When W (Im-3m) is calculated with PET-OMat-S (machine-learned potential), the energy relative to the Pm-3n structure is -114.0 meV/atom.

When face-centered cubic Ta is calculated with EAM (force field), the energy relative to the Pm-3n structure is 98.88 meV/atom.

When Ti3Ir (P4/mmm) is calculated with DFT-LDA (remark: doubtful: it includes the strain energy of another functional's geometry), the energy relative to the Pm-3n structure is 57.53 meV/atom.

When hcp Co is calculated with rSCAN (remark: doubtful: it includes the strain energy of another functional's geometry), the energy relative to the Pm-3n structure is -62.79 meV/atom.